PtIrGeSi [Pmc21, No. 26] by r2SCAN → volume 15.3 Å³/atom